{"compound": "rhombohedral Al12Pt6Sr", "space_group": "R-3m, No. 166", "method": "r²SCAN", "average Bader volume per Sr atom [Å3]": 20.1, "average Bader volume per Pt atom [Å3]": 34.3, "average Bader volume per Al atom [Å3]": 8.4}
{"compound": "tetragonal SnRh5Sc2B2", "space_group": "P4/mbm, No. 127", "method": "r²SCAN", "average Bader volume per Sc atom [Å3]": 10.0, "average Bader volume per Rh atom [Å3]": 17.2, "average Bader volume per Sn atom [Å3]": 16.2, "average Bader volume per B atom [Å3]": 7.9}
{"compound": "rhombohedral NpAc3Rb3Se8", "space_group": "R-3m, No. 166", "method": "r2SCAN+rVV10", "average Bader volume per Rb atom [Å3]": 29.6, "average Bader volume per Ac atom [Å3]": 26.4, "average Bader volume per Np atom [Å3]": 20.8, "average Bader volume per Se atom [Å3]": 42.4}
{"compound": "CoNiB", "space_group": "Fmmm", "method": "r²SCAN", "average Bader volume per Co atom [Å3]": 9.4, "average Bader volume per Ni atom [Å3]": 9.5, "average Bader volume per B atom [Å3]": 6.9}
{"compound": "rhombohedral Eu2BN2Cl", "space_group": "R-3m, No. 166", "method": "r²SCAN", "average Bader volume per Eu atom [Å3]": 20.3, "average Bader volume per B atom [Å3]": 4.0, "average Bader volume per N atom [Å3]": 21.9, "average Bader volume per Cl atom [Å3]": 29.9}
{"compound": "clausthalite (lead selenide)", "method": "r2SCAN+rVV10", "average Bader volume per Pb atom [Å3]": 25.7, "average Bader volume per Se atom [Å3]": 32.2}
{"compound": "RaHf(BO3)2", "space_group": "R-3c", "method": "r²SCAN", "average Bader volume per Ra atom [Å3]": 27.8, "average Bader volume per Hf atom [Å3]": 9.8, "average Bader volume per B atom [Å3]": 1.6, "average Bader volume per O atom [Å3]": 15.5}
{"compound": "rhombohedral AuZrHfC", "space_group": "R3m, No. 160", "method": "r²SCAN", "average Bader volume per Hf atom [Å3]": 12.8, "average Bader volume per Zr atom [Å3]": 14.2, "average Bader volume per Au atom [Å3]": 25.8, "average Bader volume per C atom [Å3]": 14.1}
{"compound": "Tl2NiMn2O6", "space_group": "R-3", "method": "r2SCAN+U+rVV10", "average Bader volume per Tl atom [Å3]": 30.3, "average Bader volume per Ni atom [Å3]": 8.0, "average Bader volume per Mn atom [Å3]": 6.7, "average Bader volume per O atom [Å3]": 12.8}
{"compound": "tetragonal Mn2Cr3N", "space_group": "P4_1, No. 76", "method": "r²SCAN", "average Bader volume per Cr atom [Å3]": 11.3, "average Bader volume per Mn atom [Å3]": 14.2, "average Bader volume per N atom [Å3]": 10.0}
{"compound": "rhombohedral AlPd2Sr", "space_group": "R-3m, No. 166", "method": "r²SCAN", "average Bader volume per Sr atom [Å3]": 20.3, "average Bader volume per Pd atom [Å3]": 28.2, "average Bader volume per Al atom [Å3]": 11.8}
{"compound": "triclinic C30H18N4", "space_group": "P-1, No. 2", "method": "r2SCAN+rVV10", "average Bader volume per C atom [Å3]": 9.8, "average Bader volume per H atom [Å3]": 6.5, "average Bader volume per N atom [Å3]": 23.1}